Simulation summary

Calculations on TaSbO5 (space group Amm2) with TPSS yield an effective mass of electrons of 0.46 m_e.

Calculations on a freestanding sheet of CdCl4Zn (biaxial strain ε_∥ = +2%) with HSE06 yield an electron affinity (EA) of 3.53 eV.

Calculations on AuO2Sc (space group P4mm) with LDA yield a density of electronic states g(E) within roughly 0.2 eV on either side of the Fermi level of 0.395 states/eV per atom and a ⟨v_F⟩ of 2.221 10⁵ m/s.

With GFN1-xTB (tight binding), we obtain for C3N3NbV5 (space group P3m1) a lowest zone-centre optic mode frequency (negative when imaginary) of 71.60 cm⁻¹.

With PBEsol, we obtain for Mo4Re (space group C2/m) (biaxially strained by +1% in the (001) plane, cell otherwise fixed) a density of electronic states g(E) within roughly 0.2 eV on either side of the Fermi level of 0.839 states/eV per atom and a mean in-plane normal stress in the tension-positive convention of 6.414 GPa.

With MACE-MPA-0 (machine-learned potential), we obtain for Ba2SrHf3O9 (space group P-3m1) (remark: without LO-TO splitting) a highest-frequency Γ mode without LO–TO splitting of 770 cm⁻¹.

Calculations on cubic double perovskite Br6Cs2InSb with PBEsol yield an atomic volume of 38.1 Å3/atom.

With MACE-MPA-0 (machine-learned potential), we obtain for HfZr4TiN6 (space group Pm) a bulk modulus B of 256 GPa.

Calculations on AlSb (space group F-43m) with PBEsol yield a mass density of 4.236 g/cm³, a mean NN distance of 2.665 Å, an a-axis lattice constant of 6.156 Å and a mean bond length between the Al site and its 4 nearest neighbours of 2.665 Å. In the lab, AlSb (F-43m) shows a density of 4.26 g/cm³ (300 K) and a = 6.135 Å (zinc blende).

Calculations on wurtzite indium monoarsenide (under uniaxial strain of +2% in the [1-100] direction, other dimensions fixed) with PBE yield a lowest zone-centre optic mode frequency (negative when imaginary) of 40.09 cm⁻¹.

Calculations on a freestanding sheet of tungsten(IV) telluride (WTe2) with optB88-vdW (remark: without LO-TO splitting) yield a highest-frequency Γ mode without LO–TO splitting of 235 cm⁻¹.

Calculations on GaInSb2 (space group P3m1) with PBEsol yield an a-axis lattice constant of 4.454 Å, a unit-cell parameter c of 7.351 Å, a mass density of 5.628 g/cm³, a mean NN distance of 2.698 Å and a minimum distance from Ga to any other atom of 2.658 Å.